Within PBEsol, a (1 0 0) slab of Sr₂GaSbP in P2₁/m (film thickness 20.9 Å) is found to have a surface energy σ of 0.35 J/m².